[MACE-MPA-0 (machine-learned potential)] As2S5 (Fdd2), selenium atom occupying a sulfur lattice site (next to 2 As), 1 in 30: substitution energy E_sub = 0.04 eV
[r2SCAN+rVV10] SnPtS2Te2 (P3m1), chlorine atom occupying a sulfur lattice site (site 1 of 2), 1 in 8: substitution energy E_sub = -0.29 eV
[HSE06] LaRhAl5 intermetallic (P4/mmm), mercury atom occupying an aluminum lattice site (3-fold site), 1 in 20 (remark: doubtful): substitution energy E_sub = 0.82 eV
[HSE06] Rb4AuI2Cl (P2/m), fluorine atom occupying a chlorine lattice site, 1 in 4: substitution energy E_sub = -0.73 eV
[r2SCAN] ordered CdS0.25Se0.75 (P3m1), mercury atom occupying a cadmium lattice site (site 3 of 8), 1 in 24: substitution energy E_sub = 1.06 eV
[r2SCAN] Sc4SiTe3 (P2/c), sulfur atom occupying a tellurium lattice site (site 1 of 3), 1 in 12: substitution energy E_sub = -1.25 eV
[GAM] zirconium titanium indium boride (ZrTi2InB) (P2/m), hafnium atom occupying a zirconium lattice site, 1 in 6: substitution energy E_sub = 0.00 eV
[SevenNet-0 (machine-learned potential)] La4As2SbBi (P2/m), strontium atom occupying a lanthanum lattice site (next to 3 As, 2 Bi and 1 Sb), 1 in 16: substitution energy E_sub = 0.68 eV
[r2SCAN] palladium indium antimonide (Pd2InSb) (P-6m2), tin atom occupying an indium lattice site, 1 in 8: substitution energy E_sub = -0.02 eV
[HSE06] lanthanum platinum nickel antimonide (La2PtNi4Sb3) (C222), arsenic atom occupying an antimony lattice site (5-fold site), 1 in 9: substitution energy E_sub = -0.52 eV
[r2SCAN] Ti5NbCo6 intermetallic (C2/m), copper atom occupying a cobalt lattice site (next to 5 Co, 2 Nb and 6 Ti), 1 in 12: substitution energy E_sub = 0.52 eV
[vdW-DF3-opt1] Na2Al2SSe3 (C2), bromine atom occupying a sulfur lattice site, 1 in 6 (remark: doubtful): substitution energy E_sub = 1.83 eV